At the PET-MAD, by classical dynamics level, MgHfF6 in Fm-3m (element: Mg, temperature: 900, vacancies: 2) (remark: an upper limit) shows a log₁₀ D_tr of Mg (or upper bound) at 900 K for a vacancy fraction of 2% on its sublattice (universal-potential MD) of -7.57 cm²/s and a log10 partial ionic conductivity of magnesium at 900 K with 2% of Mg sites unoccupied (MD with a universal ML force field, value or upper bound) of -2.76 S/cm.